KRuO3 in Pm-3m, double counting: following, kelvin: 600 by PBEsol+DMFT at 600 K, paramagnetic => DMFT-calculated electronic gap of the paramagnet 0.0 eV, mass enhancement m*/m from DFT+DMFT 1.6, γ_DMFT per f.u. 14.8 mJ/(mol K²), largest PM-state long-lived site magnetic moment along one axis calculated with DMFT 0.8 μ_B, largest equal-time local moment along one axis in DMFT 1.81 μ_B
BiCoF6 in P4_2/mcm by r²SCAN+U => maximum local magnetic moment 3.14 μ_B, Js 0.00 T, energy advantage of parallel spin alignment over the best alternative arrangement -16 meV per magnetic atom
ScNi2Al3 in P6/mmm by r2SCAN meta-GGA => crystallographic density Dx 4.56 g cm⁻³, energy relative to the most stable decomposition products 31 meV per atom, cohesive energy (E_coh) 4.67 eV atom⁻¹, DOS at EF 0.41 per eV per atom
HgPt2I6 in P21/c by r²SCAN+rVV10 => mean atomic volume 35.8 Å^3/atom
Li6Mn4Sb5 in I-4 by GGA-PBE => mean atomic volume 22.0 Å^3/atom
Cs2Pt2B in I4/mmm by r²SCAN, from the Fermi surface => average Drude plasma frequency 2.59 eV
CsBaCrF5 in I4/mmm by r²SCAN+U+rVV10 => formation enthalpy -3.31 eV atom⁻¹
FeTiSiO5 in C2/c by r2SCAN meta-GGA => formation enthalpy -2.71 eV atom⁻¹
BiGaO3 in Cm, compare: mixture by GGA-PBE => DFT-PBE energy gap Eg 2.26 eV
Mn16O31 in Cm by r²SCAN+U => bulk modulus B 114 GPa
Li5Sn in Cmmm by r2SCAN meta-GGA => mean atomic volume 18.4 Å^3/atom
NbBe2 in Fd-3m by GGA-PBE => magnetic moment 0.00 μ_B/atom
K2MnBr6 in I4/m by r²SCAN+U+rVV10 => mean atomic volume 29.1 Å^3/atom
InSnSe2 in R3m by vdW-DF-cx => formation enthalpy -0.39 eV atom⁻¹
Cs3VO4 in Pmmn by GGA-PBE => crystallographic density Dx 4.37 g cm⁻³, energy relative to the most stable decomposition products -114 meV per atom, cohesive energy (E_coh) 4.65 eV atom⁻¹
AgHgSBr in P4/mmm by r²SCAN+rVV10 => crystallographic density Dx 6.60 g cm⁻³, energy relative to the most stable decomposition products 20 meV per atom, cohesive energy (E_coh) 2.45 eV atom⁻¹; vs lab value: AgHgSBr (orthorhombic): density 6.59 g/cm³ (X-ray density)